DFT results

| crystal | symmetry | case | theory | remark | result |
|---|---|---|---|---|---|
| low-density a-InGaZnO4 model with ρ = 5.24 g·cm⁻³ | - | Zn atom (neighbours O at 1.88, 1.90 and 1.91 Å; nearest metal Zn at 2.79 Å; 2.65 Å from the defect) at an O vacancy (charge +2; the missing O was bonded to 1 In, 1 Ga and 1 Zn; nearest metals In at 2.2 Å, Zn at 2.7 Å, Ga at 2.8 Å, Zn at 3.0 Å and Zn at 3.2 Å) | r2SCAN meta-GGA | not checked against measurements; a learned potential made the glass; without the cell's charged background, about 0.2 eV higher per unit of positive charge; with the core hole its sign may differ | Zn 1s binding energy shift in the initial-state approximation, relative to the Zn mean in the pristine film 0.42 eV; initial-state contribution to the Zn 1s binding energy shift, referenced to the same atom with no defect present 0.73 eV |
| protolytic elimination of HF from MoOF4 + HCl to form MoOClF3 in the gas phase | - | - | transition-state theory with Eckart tunneling on r2SCAN-D4//ωB97X-D3(BJ) | the same calculation in ωB97M-V missed its lab check on rates; part of the path wasn't followed, so the barrier may be higher | log₁₀[k∞(100 °C)/(cm³ molec⁻¹ s⁻¹)] -18.7; log₁₀[k∞(200 °C)/(cm³ molec⁻¹ s⁻¹)] -17.5; log₁₀[k∞(300 °C)/(cm³ molec⁻¹ s⁻¹)] -16.7; log₁₀[k∞(400 °C)/(cm³ molec⁻¹ s⁻¹)] -16.1 |
| aqueous cleavage of the Si-O bond of Si(OSiH3)2(SiH3)-OSiH3 (a cluster model of silicon's native oxide) by acid hydrolysis with H3O⁺ | - | 3 further explicit waters, etchant at 1 mol/L, associative path | PBE0-D3(BJ)/SMD//B3LYP-D4 | this method missed its lab check; the change with temperature is unreliable; probably too high, as the hydronium must stay beside the bond | log10 of the Eyring rate constant per bond (s⁻¹) at 80 °C and 1 M etchant -3.4; log10 of the Eyring rate constant per bond (s⁻¹) at 160 °C and 1 M etchant -2.3 |
| Nb | Im-3m | interstitial H, in the lowest form on its migration path | RPBE | the same calculation in PBEsol missed its lab check | minimum principal component of the elastic dipole tensor (positive = expansive) 3.2 eV; P2, elastic dipole tensor eigenvalue with P1 ≤ P2 ≤ P3 (positive for expansion) 3.2 eV; elastic dipole tensor, max. principal value (> 0 for expansion) 3.4 eV |
| antiparallel bilayer PtSe2 sliding from AbC AcB to AbC BaC stacking | - | at +4% biaxial strain, sites lettered from the bottom, anions in capitals | r2SCAN+rVV10 | this method missed its lab check | width of a shear domain wall in the Frenkel–Kontorova model 3.04 nm |
| In2IrSr | Cmcm | r2SCAN structure, axes a < c < b | HSE06 hybrid DFT | - | a-axis ρ₀λ figure of merit in the constant-mean-free-path approximation 13.0 ×10⁻¹⁶ Ω m²; product of bulk resistivity and electron mean free path for current along b, with constant mean free path 33.5 ×10⁻¹⁶ Ω m²; resistivity–mean free path product for transport along c, constant-λ approximation 14.8 ×10⁻¹⁶ Ω m²; resistivity times electron mean free path (same λ for all states, from the directional mean of the conductivity) 17.2 ×10⁻¹⁶ Ω m² |
| otherwise H-covered Si(001)-2×1 with rebonded SB steps | - | reaction Si2H6(g) → Si2H5* + H* (dissociative adsorption; Si2H5 goes to the Ge atom and H to the Si atom) at two neighbouring rebonded atoms at a step's foot (bare Si and bare Ge), 4.73 nm² cell | transition-state theory on rev-vdW-DF2//r2SCAN+rVV10 | r2SCAN+rVV10 missed its lab check on barriers | log10 of the reaction rate per free site in s⁻¹ from the gas at 1 Torr and 800 °C 4.6; log10 of the reaction rate per free site in s⁻¹ from the gas at 1 Torr and 1000 °C 4.2; log k (base 10, s⁻¹) referenced to the adsorbed state, T = 400 °C 11.6; log k (base 10, s⁻¹) referenced to the adsorbed state, T = 600 °C 11.8; log k (base 10, s⁻¹) referenced to the adsorbed state, T = 800 °C 11.8; log k (base 10, s⁻¹) referenced to the adsorbed state, T = 1000 °C 11.9 |
| SiF2 adsorbed on the Si/Ti termination of Ti5Si3(0001) | - | - | rev-vdW-DF2 | the program warned about an electronic state | shortest F-Ti distance (adsorbate F, surface Ti) 2.17 angstrom; shortest Si-Ti distance (adsorbate Si, surface Ti) 2.43 angstrom; intra-adsorbate F–Si bond length 1.73 angstrom |